PBEsol ΔSCF on r²SCAN+rVV10 geometries predicts that a C atom (in CH3O; bonded to 3 H and O) of reacted MeOH (split into CH3O (on Ta) and H (on Ta)) on bare θ-TaN(0001), ending in Ta (1.12 nm⁻² coverage) (remark: not checked against measurements; the surface is metastable, as it has a lower form; other products may be lower) has a core-level C 1s binding-energy shift (relative to C bonded to 3 H and O in gaseous MeOH, after adding the adsorbate-free surface's work function) of -0.95 eV.
HSE06 ΔSCF on r²SCAN+rVV10 geometries predicts that a C atom (bonded to 3 H and C) of intact adsorbed EtSH on bare Si(111), with adatoms and rest atoms (2×2) (coverage 0.65 per nm²) (remark: not checked against measurements; the real surface's full reconstruction is left out; at best metastable, as a reacted form is lower) has a core-level C 1s binding-energy shift (relative to C bonded to 3 H and C in gaseous EtSH) of -0.42 eV.
ωB97X-D3(BJ) gives the saddle point for the gas-phase NbBr$_{5}$ + SiCl$_{4}$ → NbBr$_{4}$Cl + SiBrCl$_{3}$ ligand-exchange reaction (singlet PES) a magnitude of the imaginary frequency of 69 cm-1 and a total Hirshfeld charge on the first reactant's atoms of 0.11 e.
r²SCAN predicts that In-substituted GaN in the layered hexagonal phase, kept flat, with In at 8.33% cation-site occupancy (Ga$_{44}$In$_{4}$N$_{48}$ SQS supercell, one configuration, coherent with wurtzite (0001) at -1% biaxial strain) (remark: the same calculation in HSE06 missed its lab check) has a calculated band gap (counting any defect levels) of 2.3 eV.
LAK on r²SCAN geometries gives an O atom (bonded to 2 In, 1 Ga and 1 Zn; 2.84 Å from the defect) at interstitial H (charge +1; as a hydroxyl; nearest metals Ga at 2.4 Å, In at 2.6 Å, Ga at 2.7 Å, Ga at 3.1 Å and Ga at 3.2 Å) in amorphous In-Ga-Zn oxide (In:Ga:Zn = 3:2:1) (remark: such values missed their lab check; a learned potential made the glass; includes a lasting rearrangement of the glass) a quadrupole coupling C_Q of ¹⁷O of -2.35 MHz.
GGA-PBEsol predicts that substitutional Sc (Pt site) at the 1/2⟨110⟩ dislocation of 60° character in cubic Pt (Fm$\bar{3}$m, cubic) (1/2⟨110⟩(111) slip system, dislocation line along ⟨110⟩, one defect every 8.3 Å along the dislocation) (remark: the same calculation in r2SCAN missed its lab check in other metals) has a binding energy to the dislocation (positive if they attract) of 0.18 eV.
r²SCAN+rVV10 gives the reaction Zr* + 4 F* + 4 CH3OH(g) → Zr vacancy + Zr(OCH3)4(g) + 4 HF(g) at a top Zr atom (originally bonded to 6 F; already out on the surface, 6.4 Å from its lattice site) on fluorinated m-ZrO$_{2}$($\bar{1}$11), F areal density 18.0 × 10¹⁴ cm⁻² (on a reconstructed surface, cell area 1.33 nm²) (remark: this method missed its lab check on which materials etch; the surface has many rebuilt forms, and lower ones may exist; the surface is metastable, as it has a lower form) an overall reaction energy per atom removed of 4.46 eV.
LAK on r²SCAN geometries predicts that a Ga atom (bonded to 4 O; 3.03 Å from the defect) at interstitial H (charge +1; as a hydroxyl; nearest metals Ga at 2.4 Å, Ga at 2.5 Å, Ga at 2.9 Å, Ga at 3.0 Å and Ga at 3.0 Å) in amorphous Ga-Zn-O with Ga:Zn = 5:1 (remark: such values missed their lab check; a learned potential made the glass) has a quadrupole coupling C_Q of ⁷¹Ga of -25.0 MHz.
ωB97X-D3(BJ) gives the reactant complex of the gas-phase protolysis Ga(CH3)2F + HF → Ga(CH3)F2 + CH4 (singlet) an entropy at 298 K and 1 bar relative to the separated reactants of -130.5 J/(mol K), a F-H distance (additional bond between the two reactants) of 1.52 Å, a F-H Mayer bond order (additional bond between the two reactants) of 0.17 and a total Hirshfeld charge on the first reactant's atoms of -0.01 e.
harmonic transition-state theory on rev-vdW-DF2 predicts that TaF* decomposition into Ta* and F* on the Al-terminated (110) surface of Al$_{3}$Ta precovered with 9.3 C atoms per nm² (1.4 nm² of surface per periodic cell) (remark: this method missed its lab check on clean surfaces' barriers; the surface itself rearranges; the layer rearranges into a lower form than its reference; an adsorbed state may be short-lived; the layer has a lower arrangement that the search missed; the barrier may be too high, as the path starts above the reactants' lowest state; the saddle has no imaginary mode on a rigid slab; counts from the reactant's rearranged layer; the top may be too high, as its layer is in a higher form than the reactant's; the search may have missed a lower arrangement of the layer; may include a further rebuilding of the surface; the barrier may be too low, as DFT didn't follow the whole path) has a log10 of the forward rate constant in s⁻¹ (200 °C) of -4.9, a log10 of the forward rate constant in s⁻¹ (300 °C) of -1.9 and a log10 of the forward rate constant in s⁻¹ (400 °C) of 0.2.
r²SCAN + T-matrix and Boltzmann transport gives Be on Sn's site in rutile SnO2 (P42/mnm) (charge -2, Be relaxed off the site, no free-carrier scattering, 1e20 defects/cm³) (remark: this method missed its lab check on dopants that give free carriers; the defect's scattering is probably a little low) a mean phonon-defect scattering rate from the force-constant change alone (1.5 THz) of 9.4 ns⁻¹, a mean phonon-defect scattering rate from the force-constant change alone (2 THz) of 110 ns⁻¹, a mean phonon-defect scattering rate from the force-constant change alone (3 THz) of 120 ns⁻¹, a mean phonon-defect scattering rate from the force-constant change alone (4 THz) of 94 ns⁻¹, a mean phonon-defect scattering rate from the force-constant change alone (6 THz) of 130 ns⁻¹ and a mean phonon-defect scattering rate from the force-constant change alone (8 THz) of 110 ns⁻¹.
PBEsol with a finer k-mesh on r²SCAN+rVV10 geometries gives a zero-bias junction of FE Hf$_{0.5}$Zr$_{0.5}$O$_{2}$(001) (Pca2_1) with O-terminated RuO$_{2}$(100) on both sides (8 cation planes thick, ordered alloy, rutile RuO2 strained to fit the film, abrupt single-domain model, polarization counted from cubic fluorite, with 1 O added for each outermost cation at its top interface, polarized toward the top interface) (remark: not checked against measurements; an energy is sensitive to spin; the reference film became distorted at an interface; includes any change in the interface's reconstruction) an energy change from the stoichiometric interface (relative to O2 at 0 K, uncorrected) of -0.24 eV per O added.
binary-encounter-Bethe (BEB) theory on G0W0 levels//ωB97X-D3(BJ) predicts that gaseous WCl5(NCMe) (name: (acetonitrile)pentachlorotungsten) (remark: not checked against measurements) has a total electron-impact ionization cross section at 70 eV of 29.9 Å², a total electron-impact ionization cross section at 100 eV of 28.6 Å², a total electron-impact ionization cross section at 200 eV of 22.1 Å², a total electron-impact ionization cross section at 500 eV of 12.7 Å² and a total electron-impact ionization cross section at 1000 eV of 7.66 Å².
HSE06 ΔSCF on r²SCAN+rVV10 geometries gives a C atom (in C9H24HfN3; bonded to 2 H, N and C; one of 3 alike) of the adsorbed product of the step O-H* + Hf(NEtMe)4 → O-Hf(NEtMe)3* + HNEtMe on α-Al$_{2}$O$_{3}$(0001) chlorinated to 5.1 terminal Cl and 5.1 bridging OH per nm² (0.73 nm⁻² coverage) (remark: its lab check passed, but had no case like this; the product may have lower forms) a core-level C 1s binding energy (from the vacuum level of the adsorbate-free surface, calibrated to one measured line) of 292.33 eV.
r²SCAN+rVV10 gives a gain peak (mostly the bend of NH bonded to two Si) in the infrared difference spectrum (after less before, reacting groups only, field normal to the surface, 20 cm-1 line width) of the step N-H* + HfCl4 → N-HfCl3* + HCl on β-phase Si$_{3}$N$_{4}$ (10$\bar{1}$0) surface with areal densities of 4.5 NH$_{2}$/nm² and 4.5 NH/nm² (cell covering 1.3 square nanometres) (remark: such values missed their lab check in r2SCAN+rVV10; the product may have lower forms) a harmonic wavenumber of 1146 cm-1.
r²SCAN predicts that Ti$_{\mathrm{Ce}}$ in ceria (CeO$_{2}$) (Fm$\bar{3}$m, cubic) (remark: this charge state isn't settled) has a Bader charge of the Ti atom (defect charge +4) of 2.31 e.
r²SCAN predicts that InAlP$_{2}$ (P-4m2) doped with germanium to 6.8×10²⁰ cm⁻³ (6.25% of the aluminum sites) (non-SOC calculation, ordered alloy host at its undoped r2SCAN lattice constants, periodic neutral impurity array) (remark: not checked against measurements) has a magnetic moment per dopant of 0.95 μB, a magnetic moment on Ge of 0.16 μB and a magnetic moment on Ge's neighbors of 0.29 μB.
transition-state theory on r²SCAN+rVV10 gives the etch step PF3(g) → F (on 1 Ge) + PF2 (on 1 O) (PF3 breaking its P-F bond) on bare rutile GeO$_{2}$(110) slab (computational cell spanning 1.07 nm² in the surface plane) (remark: not checked against measurements; sensitive to the slab's thickness) a log10 of the rate of crossing the barrier in s⁻¹ (from the gas at 1 Torr, per free site, 250 °C) of 1.0, a log10 of the rate of crossing the barrier in s⁻¹ (from the gas at 1 Torr, per free site, 600 °C) of 1.1, a log10 of the rate constant of crossing the barrier in s⁻¹ (from the adsorbed state, 25 °C) of -0.2, a log10 of the rate constant of crossing the barrier in s⁻¹ (from the adsorbed state, 250 °C) of 5.1 and a log10 of the rate constant of crossing the barrier in s⁻¹ (from the adsorbed state, 600 °C) of 8.0.
LAK on r²SCAN geometries gives a Ga atom (bonded to 4 O; to 5 O without the defect; 3.49 Å from the defect) at interstitial H (charge -1; as a hydroxyl; nearest metals Ga at 2.6 Å, In at 2.6 Å, In at 2.6 Å, Ga at 3.1 Å and In at 3.2 Å) in amorphous In-Ga oxide (In:Ga = 1:1) (remark: such values missed their lab check; a learned potential made the glass; it may ionize in a larger cell; metals trap two of the electrons, and in HSE06 such forms are almost never as stable as charge +1; includes a lasting rearrangement of the glass) a quadrupole coupling C_Q of ⁷¹Ga of -21.6 MHz.
HSE06 gives the S$_{\mathrm{O}}$-O$_{\mathrm{i}}$ associate in low quartz (SiO$_{2}$) (ground-state structure at each charge state q) (remark: not checked against measurements) a lowest principal value of the elastic dipole (positive if it expands the crystal) (charge -2, Fermi level at the valence band top) of 8.0 eV, a middle principal value of the elastic dipole (positive if it expands the crystal) (charge -2, Fermi level at the valence band top) of 10.4 eV and a highest principal value of the elastic dipole (positive if it expands the crystal) (charge -2, Fermi level at the valence band top) of 17.3 eV.
r²SCAN gives an additional Ge atom in phosphosilicate glass (PSG) containing one P atom for every eight Si atoms (in the +3 charge state, mean over the most stable site of each cell) (remark: the glass is a bond-switching model) a Bader charge of Ge of 1.95 e and a net spin moment of 1 μB.
PBEsol on rescaled r²SCAN geometries gives a freestanding (111) thin film (t = 3.02 nm) of cubic ScAl (Pm$\bar{3}$m, cubic) (31-atomic-layer slab, Al termination on both surfaces, 300 K, current ∥ [10$\bar{1}$]) (remark: not checked against measurements) a ballistic conductance per width of 9.49 G₀/nm, a ballistic conductance per cross-sectional area of 0.246 ×10¹⁵ S/m², a ratio to the bulk's ballistic conductance per area of 0.644 and a ratio to the bulk's conductivity (at the same constant relaxation time) of 0.432.
DD-PBE0 predicts that the O-site Cl dopant in amorphous InGaZnO (In/Ga/Zn = 10/1/1) (remark: a learned potential made the glass; not checked against measurements; the sites that gave a value needn't be typical; some of the neutral vacancies are shallow in r2SCAN, and may ionise in a larger cell) has a standard deviation over sites of the Fermi level, counted upwards from the conduction band minimum, at which the ion takes two electrons and parts into a neutral O vacancy and a distant ion (charge +1) of 0.69 eV.
HSE06 gives the Ca$_{\mathrm{Ga}}$-F$_{\mathrm{N}}$ associate in wurtzite GaN (P6$_{3}$mc, hexagonal) (ground-state structure at each charge state q) (remark: not checked against measurements) a lowest principal value of the elastic dipole (positive if it expands the crystal) (charge +1, Fermi level at the valence band top) of 12.8 eV, a middle principal value of the elastic dipole (positive if it expands the crystal) (charge +1, Fermi level at the valence band top) of 19.1 eV and a highest principal value of the elastic dipole (positive if it expands the crystal) (charge +1, Fermi level at the valence band top) of 19.9 eV.